Simulation summary

According to r2SCAN + harmonic transition-state theory, Cᵢ migration in wolfram [Pm3̄n, #223] (remark: this method missed its lab check on diffusivities) has a log10 of the diffusivity in m²/s (100 °C) of -17.5, a log10 of the diffusivity in m²/s (400 °C) of -12.6, a log10 of the diffusivity in m²/s (800 °C) of -10.4, an activation energy of diffusion (Arrhenius slope at 400 °C) of 0.80 eV and a log10 of the diffusion prefactor D0 in m²/s (400 °C) of -6.6.

According to r2SCAN+rVV10, the reaction N-H* + SiH2Cl2 → N-SiH2Cl* + HCl (first ligand exchange) on silicon (100)-(2×1) surface passivated with one NH₂ and one H per dimer, NH₂ groups in a line on one side of the dimer row (surface cell area 1.18 nm²) (remark: this method missed its lab check on barriers; a barrierless path may exist; a lower path may exist; the saddle covers only part of the step) has an activation barrier (from the adsorbed state) of 0.23 eV.

At the HSE06 level, the Ga-vacancy pair (GaMg–VMg) in magnesium monoxide (charge 0, spin 1/2, about Cs symmetry, nucleus: O with 6 Mg at 2.08 to 2.14 Å, 2.93 Å from the atom with the most spin) (remark: HSE06, which gave the structure, may spread the hole too far) shows an isotropic ¹⁷O hyperfine coupling a of -2.66 MHz, an axial ¹⁷O hyperfine coupling b (A∥ = a + 2b) of -5.67 MHz, a quadrupole coupling eQVzz/h of ¹⁷O of -0.82 MHz, a field-gradient asymmetry η of 0.54, a net spin on the atom (in its Voronoi cell) of 0.031 electrons and a net s spin on the atom (in its PAW sphere) of 0.001 electrons.

At the rev-vdW-DF2 level, the reaction IrCp(CO)2* → Ir(cyclo[CCHCHCHCH])(CO)2* + H* on Ir(111) precovered with 7.4 O per nm² (1.61 nm² cell) (remark: this method missed its lab check on clean surfaces' barriers; the barrier may be far too high, as the path may not begin at the reactant's lowest pose) shows an activation barrier from the adsorbed reactant of 1.58 eV and an energy of the transition state relative to the gas-phase reactant of -0.75 eV.

According to HSE06 + transition-state theory with r2SCAN prefactors, H_i defect in amorphous In-Ga-Mg oxide, cation ratio In:Ga:Mg = 1:1:1 (number of atoms: 154, sample index: 4) (remark: a learned potential made the glass; the activation energy is too high, to judge by measurements on In-Ga-Zn oxides) has a log10 of the defect's diffusivity in cm²/s (at 100 °C, Fermi level at the conduction band minimum, with trapping at charge -1) of -19.9, a log10 of the defect's diffusivity in cm²/s (at 200 °C, Fermi level at the conduction band minimum, with trapping at charge -1) of -15.8, a log10 of the defect's diffusivity in cm²/s (at 300 °C, Fermi level at the conduction band minimum, with trapping at charge -1) of -13.1 and a log10 of the defect's diffusivity in cm²/s (at 400 °C, Fermi level at the conduction band minimum, with trapping at charge -1) of -11.3.

At the ωB97X-D3(BJ) level, the pre-reaction complex of the gas-phase ligand exchange RuF₅ + Al(C₂H₅)₃ → Ru(C₂H₅)F₄ + Al(C₂H₅)₂F (quartet state) shows a Ru-F distance (bond that the reaction breaks) of 2.07 Å, a Ru-F Mayer bond order (bond that the reaction breaks) of 0.34, a Al-C distance (bond that the reaction breaks) of 1.97 Å, a Al-C Mayer bond order (bond that the reaction breaks) of 1.00, a Ru-C distance (bond that the reaction forms) of 3.31 Å and a Ru-C Mayer bond order (bond that the reaction forms) of 0.00.

At the r2SCAN level, a Ga atom (bonded to 4 O; 3.36 Å from the defect) at an O vacancy (charge 0; the missing O was bonded to 1 In and 2 Ga; nearest metals Ga at 1.7 Å, In at 1.8 Å, Ga at 2.4 Å, Ga at 3.4 Å and Ga at 3.4 Å) in indium gallium oxide (amorphous, 1 In per 2 Ga) (remark: not checked against measurements; a learned potential made the glass; it may ionize in a larger cell; with the core hole its sign may differ) shows an initial-state Ga 1s binding-energy shift (relative to its element's mean in the defect-free film) of 0.18 eV and an initial-state Ga 1s binding-energy shift (relative to the same atom without the defect) of 0.30 eV.

According to r2SCAN on HSE06 geometries, N on O's site next to interstitial Li in α-quartz SiO2 [P3221] (charge -1, spin 1/2, about C1 symmetry, nucleus: Si with 4 O at 1.66 to 1.74 Å, with the most spin) (remark: this charge is never the stable one; the isotropic part lacks core polarization) has an isotropic ²⁹Si hyperfine coupling a of -953 MHz and an axial ²⁹Si hyperfine coupling b (A∥ = a + 2b) of -37.9 MHz.

According to HSE06, the N-Si pair (NO–SiAl) in rhombohedral perovskite lanthanum aluminum oxide (most stable geometry for each charge state) (remark: rough, as the host's stress is far from linear; the supercell may bias an open shell's anisotropy; not checked against measurements) has a transition level above the valence band top at a hydrostatic volume change of -1.5% (+4/+1) of 1.148 eV, a transition level above the valence band top at a hydrostatic volume change of +1.5% (+4/+1) of 1.366 eV, a transition level above the valence band top at +2% biaxial strain in the (001) plane (+4/+1) of 1.407 eV and a transition level above the valence band top at -1% strain under uniaxial stress along [100] in the most favourable orientation (+4/+1) of 1.160 eV.

At the ωB97M-V/SMD//B3LYP-D4 with 12 explicit outer waters level, the reaction of [As(C₆H₄O₂)(OH)₄]⁻ with C₆H₆O₂ in water to give [As(C₆H₄O₂)₂(OH)₂]⁻ and 2 H₂O (ligand, in any protonation state: catecholate) (remark: not checked against measurements, and ωB97M-V/SMD's mean absolute error on binding constants is 2.5 log units) shows a log10 of the equilibrium constant at 25 °C of 4.9 and a standard Gibbs energy of reaction at 25 °C of -27.7 kJ/mol.

At the PBEsol on HSE06 geometries level, the Mg-Zn pair (MgAl–ZnAl) in alpha-aluminium oxide [R3̄c, #167] (charge -1, spin 1/2, about C1 symmetry, nucleus: Al with 6 O at 1.86 to 1.97 Å, 1.86 Å from the atom with the most spin) (remark: HSE06, which gave the structure, may spread the hole too far) shows a quadrupole coupling eQVzz/h of ²⁷Al of -1.16 MHz and a net spin on the atom (in its Voronoi cell) of -0.002 electrons.

According to DD-PBE0 on HSE06 geometries, the As-Fe pair (AsN–FeGa) in gallium mononitride (charge 0, spin 5/2, about C3v symmetry, nucleus: As with 3 Ga at 2.27 Å and 1 Fe at 2.30 Å, part of the defect, 2.3 Å from the atom with the most spin) (remark: the isotropic part lacks core polarization) has an isotropic ⁷⁵As hyperfine coupling a of 70.2 MHz and an axial ⁷⁵As hyperfine coupling b (A∥ = a + 2b) of 10.3 MHz.

At the HSE06 level, N on O's site near the interface of amorphous HfO2 on amorphous In3GaZn2O8 (0.5 Å into the amorphous HfO2 from interface 1, at a site bonded to 2 Hf + 1 In + 1 Zn) (remark: one site in one model; a metastable level; includes a wider rearrangement of the stack; not converged with the cell's size; this method missed its lab check; includes rebonding) shows a mass-weighted displacement ΔQ between the charge states (+3/+2) of 23.9 amu^½ Å.

According to r2SCAN+rVV10, polar o-HfO₂ with 6.25% of the cations replaced by Ba and 3.12% of the O sites left vacant as compensation (ε_biax = 0%, (111) film, one Hf₃₀Ba₂O₆₂ SQS, monodomain, axes: 1 long, 3 along P (P = 0 in fluorite)) has a clamped-ion piezoelectric constant e33 of 0.53 C/m², an internal-strain part of the piezoelectric constant e33 of -2.04 C/m² and a clamped-ion elastic constant C33 of 421 GPa.

According to RPBE//r2SCAN+rVV10, the reaction Cl* + H* → HCl(g) (recombinative desorption) at the two atoms of the upper terrace's last dimer (Ge-Cl and Ge-H) on stepped Si(001)-(2×1) (rebonded SB steps, otherwise clean) (surface cell area 4.73 nm²) (remark: r2SCAN+rVV10 missed its lab check on barriers; a structure isn't fully relaxed; the saddle may be that of another motion; the steps were kept buckled, though a level form with spins is lower in some methods) has an activation barrier of 1.50 eV, a reverse barrier (from the adsorbed products) of 0.08 eV and an overall barrier (largest rise from any state to a later one, desorption included) of 1.50 eV.

At the r2SCAN level, a Zn atom (bonded to 4 O; 2.73 Å from the defect) at interstitial H (charge +1; as a hydroxyl; nearest metals Zn at 2.4 Å, Zn at 2.4 Å, Zn at 2.5 Å, Zn at 2.5 Å and Zn at 2.7 Å) in amorphous Ga-Zn oxide (Ga:Zn = 1:5) (remark: such values missed their lab check; a learned potential made the glass) shows a quadrupole coupling C_Q of ⁶⁷Zn of 24.9 MHz and a field-gradient asymmetry η of 0.22.

According to LC-ωPBE-D3(BJ)/SMD//B3LYP-D4, the aqueous-phase hydrolysis of the Si-O linkage by H₃O⁺ in the Si(OH)F₂-OSiH₃ cluster representing SiO₂ (2 additional explicit water molecules, 1 M etchant, associative mechanism) (remark: this method missed its lab check; the change with temperature is unreliable; probably too high, as the hydronium must stay beside the bond) has a log10 of the Eyring rate per bond in s⁻¹ (80 °C, 1 mol/L of etchant) of 0.2 and a log10 of the Eyring rate per bond in s⁻¹ (160 °C, 1 mol/L of etchant) of 0.8.

According to RPBE//rev-vdW-DF2, the reaction SiH2I2* → SiHI2* + H* on Si-terminated Mo3Si(110) precovered with 3.0 CO per nm² (1.35 nm² cell) (remark: not checked against measurements; it may split as it lands) has a reaction energy (each species adsorbed separately) of 0.02 eV.

According to RPBE//r2SCAN+rVV10, the etch step *RuF4 + *F → RuF5(g) (the Ru is an adatom, and takes F from the terrace) on RuAl(110) with 4.0 F per square nanometre adsorbed on its terrace (surface unit cell of 1.00 nm²) (remark: not checked against measurements; its electronic state is in doubt; r2SCAN+rVV10's magnetism here may be an artefact; the open-shell product is less sure) has a reaction energy (to the separated products) of 5.03 eV and a desorption energy of the gaseous product (from its lowest adsorbed form found) of 3.71 eV.

According to r2SCAN+rVV10, SiH₂Cl₂ adsorbed on TiN(111) terminated by a complete F layer on the sites of the next N layer (molecularly adsorbed at 1.08 per nm²) (remark: an idealized termination) has a net Bader charge on the adsorbate of 0.02 e and a work function change on adsorption of -0.14 eV.

According to r2SCAN, Na diffusion by exchange with a vacancy in molybdenum monocarbide [P6̄m2, #187] (substitutional on the Mo site, paired with V_Mo) (remark: not checked against measurements; activation energies built on it missed their lab check) has a migration barrier (within the (001) plane) of 3.39 eV, a upper bound on the migration barrier (in all three dimensions) of 3.76 eV and a top of the highest hop in which the guest moves (above the lowest guest-vacancy pair) of 1.22 eV.

At the G0W0@ωB97X-D3(BJ)//ωB97X-D3(BJ) level, gaseous AlH2(OSiH3) (name: dihydrido(siloxo)aluminium) (remark: not checked against measurements) shows a binding energy of occupied level 8 (counted from the highest, with levels of like energy grouped) of 30.3 eV.

At the DD-r2SCAN level, Ti on Hf's site next to interstitial N in monoclinic HfO2 [P21/c] (net spin 1 μB at charge +2 and 0 μB at charge +1) (remark: a lower electronic state was found; such values missed their lab check) shows a relaxation energy (charge +2, from the geometry of charge +1) of 1.92 eV, a Huang Rhys factor (charge +2, from the geometry of charge +1) of 43, an effective phonon energy (charge +2, along the +2/+1 configuration coordinate) of 41 meV, a relaxation energy (charge +1, from the geometry of charge +2) of 2.35 eV, a Huang Rhys factor (charge +1, from the geometry of charge +2) of 37 and an effective phonon energy (charge +1, along the +2/+1 configuration coordinate) of 62 meV.

At the HSE06 level, the Sn-H pair (Sn_Zn–Hᵢ) in zinc monoxide (overall spin moment 1 μB when the defect charge is +2, 0 μB when it is +1) (remark: one charge is never the lowest (negative U); the pair isn't bound at some charges) shows a transition level above valence band (+2/+1) of 0.91 eV and a transition level below conduction band (+2/+1) of 1.63 eV.